At the r2SCAN+rVV10 with HSE06 band edges level, Pm-3m CoAl(110) on R-3m CaGa2As2(11-20) (remark: this method failed a lab check: a barrier's change between two metals on one substrate) shows an electron barrier of 0.656 eV and a hole barrier of -0.253 eV.
At the r2SCAN+rVV10 level, a film of Ba2ZnN2(001) [I4/mmm] on BaSnO3(100) [Pm-3m] shows a work of separation of 3.25 J/m², a shortest distance across of 2.14 Å and an interface dipole of -2.83 eV.
According to r2SCAN+rVV10, a film of NbN(100) [Fm-3m] on PrOI(001) [P4/nmm] has a shortest distance across of 3.37 Å and an interface dipole of 0.109 eV.
According to r2SCAN+rVV10 with HSE06 band edges, a ZrO2(111) [Fm-3m]/SrV2O6(100) [Pnma] stack has a valence offset (film less substrate) of 2.80 eV and a conduction offset (film less substrate) of 3.59 eV.
According to r2SCAN+rVV10 with HSE06 band edges, Mo2B(001) [I4/mcm] on K2Te(110) [Fm-3m] (remark: this method failed a lab check: a barrier's change between two metals on one substrate) has an electron barrier of 0.192 eV and a hole barrier of 2.59 eV.
According to r2SCAN+rVV10 with HSE06 band edges, an AgAlTe2(101) [I-42d]/BaF2(111) [Fm-3m] stack, fit 2 has a valence offset (film less substrate) of 4.67 eV and a conduction offset (film less substrate) of -2.20 eV.
According to r2SCAN+rVV10, a film of MgTe(10-10) [P63mc] on SnO2(101) [P42/mnm], fit 2 has a work of separation of 1.27 J/m², a shortest distance across of 1.94 Å and an interface dipole of -0.169 eV.
At the r2SCAN+rVV10 with HSE06 band edges level, an YVO4(110) [I41/amd]/Cu2CdSiS4(110) [Pmn21] stack shows a valence offset (film less substrate) of -3.23 eV and a conduction offset (film less substrate) of -1.13 eV.
At the r2SCAN+rVV10 with HSE06 band edges level, a KCuO2(010) [Cmcm]/Bi2O2Se(112) [I4/mmm] stack shows a valence offset (film less substrate) of -1.31 eV and a conduction offset (film less substrate) of 0.680 eV.
According to r2SCAN+rVV10, Fm-3m Al(110) on Pm-3m Ca3PN(110), fit 2 has a shortest distance across of 1.85 Å and an interface dipole of 2.90 eV.
At the HSE06 with spin–orbit coupling level, the CdSe/Hg0.1875Mg0.8125Se interface on a (001) Zn0.125Cd0.875Se substrate shows an electron barrier from the first layer into the second of 0.610 eV, a hole barrier from the first layer into the second of 0.419 eV, a calculated first layer's gap of 1.37 eV and a calculated second layer's gap of 2.40 eV.
According to r2SCAN+rVV10, a film of LiTaO3(11-20) [R3c] on Zn2V2O7(111) [C2/m] has a work of separation of 1.91 J/m², a shortest distance across of 1.92 Å and an interface dipole of -0.245 eV.
At the r2SCAN+rVV10 level, a film of MnTiO3(01-12) [R-3] on SiO2(10-10) [P3221] shows a shortest distance across of 1.62 Å.
At the r2SCAN+rVV10 with HSE06 band edges level, YSe(100) [Fm-3m] on MgCN2(01-12) [R-3m] (remark: this method failed a lab check: a barrier's change between two metals on one substrate) shows an electron barrier of 1.24 eV and a hole barrier of 3.79 eV.
According to r2SCAN+rVV10, a film of Co2FeAl(100) [Fm-3m] on HoTl(100) [Pm-3m] has a work of separation of 3.87 J/m², a shortest distance across of 2.48 Å and a contact potential of 0.710 eV.
According to r2SCAN+rVV10, a film of Mg3Sb2(0001) [P-3m1] on BaF2(111) [Fm-3m] has a work of separation of 1.13 J/m², a shortest distance across of 1.99 Å and an interface dipole of 1.61 eV.
According to r2SCAN+rVV10 with HSE06 band edges, a Ca4Sb2O(001) [I4/mmm]/CaCl2(010) [Pnnm] stack has a valence offset (film less substrate) of 4.09 eV and a conduction offset (film less substrate) of -1.59 eV.
According to r2SCAN+rVV10 with HSE06 band edges, P63mc InN(10-10) on Fd-3m Ge(111) has a valence offset (film less substrate) of -1.20 eV and a conduction offset (film less substrate) of -1.18 eV.
At the r2SCAN+rVV10 with HSE06 band edges level, a Bi2MgO6(100) [P42/mnm]/HfZrO4(001) [P21] [ferroelectric hafnia (100)] stack shows a valence offset (film less substrate) of -0.382 eV and a conduction offset (film less substrate) of -5.03 eV.
According to r2SCAN+rVV10, a film of Au(100) [Fm-3m] on LiI(100) [Fm-3m], fit 2 (remark: this method failed a lab check: work of separation) has a work of separation of 0.570 J/m².
At the r2SCAN+rVV10 level, a film of MgSiN2(010) [Pna21] on BeS(110) [F-43m] shows a work of separation of 0.846 J/m², a shortest distance across of 1.64 Å and an interface dipole of -0.522 eV.
At the r2SCAN+rVV10 with HSE06 band edges level, a WSe2(0001) [P63/mmc]/AlSb(111)B [F-43m] stack shows a valence offset (film less substrate) of -0.812 eV and a conduction offset (film less substrate) of -0.950 eV.
At the r2SCAN+rVV10 with HSE06 band edges level, a Na3As(0001) [P63/mmc]/InP(111)B [F-43m] stack shows a valence offset (film less substrate) of 0.793 eV and a conduction offset (film less substrate) of 0.128 eV.
At the r2SCAN+rVV10 with HSE06 band edges level, Cmc21 Ge2ON2(110) on R-3c NaNO3(10-11) shows a valence offset (film less substrate) of 1.04 eV and a conduction offset (film less substrate) of 0.368 eV.
According to r2SCAN+rVV10 with HSE06 band edges, I4mm Pb2ZrTiO6(100) [perovskite (110)] on F-43m TiPtGe(110), fit 2 has a valence offset (film less substrate) of -2.31 eV.
At the r2SCAN+rVV10 level, a film of La2Si2O7(011) [P21/c] on MgSe(100) [Fm-3m] shows a work of separation of 0.818 J/m², a shortest distance across of 2.05 Å and an interface dipole of -3.20 eV.
At the r2SCAN+rVV10 with HSE06 band edges level, a Ti3C2Cl2 contact to ZrSe2 monolayer (remark: this method failed a lab check: a barrier's change between two contacts, against spectra) shows an electron barrier of 0.222 eV and a hole barrier of 0.820 eV.
According to DFT-r2SCAN, monoclinic Y2ZrN3 (#12) has an energy given off on taking up solid Al of 0.39 eV per Al atom and a mass that the first step takes up as Al of 15.6 %.
At the r2SCAN+rVV10 with HSE06 band edges level, an Er2O2Se(0001) [P-3m1]/InP(110) [F-43m] stack (remark: 4f levels left out) shows a valence offset (film less substrate) of 0.319 eV and a conduction offset (film less substrate) of 1.91 eV.
At the r2SCAN+rVV10 level, P-3m1 CaCd2Sb2(0001) on P-3m1 CaO2H2(0001) shows a work of separation of 0.394 J/m², a shortest distance across of 2.33 Å and an interface dipole of 1.62 eV.
At the r2SCAN with HSE06 band edges level, BiTi on amorphous ZrO2 (remark: a learned potential made the glass; doubtful) shows a hole barrier of 4.00 eV.
At the r2SCAN+rVV10 level, P63/mmc Ti(10-10) on C2/c GdNbO4(010) shows a shortest distance across of 1.96 Å and an interface dipole of -0.0385 eV.